Simulation summary

We ran DD-PBE0 on HSE06 geometries on Ti_Ga in GaN (charge 0, spin 1/2, about Cs symmetry, nucleus: Ga with 4 N at 1.94 to 1.95 Å, 3.2 Å from the atom with the most spin, mean of 2 alike) (remark: the sign means little, as η is near 1) and found that its quadrupole coupling eQVzz/h of ⁶⁹Ga is 2.84 MHz.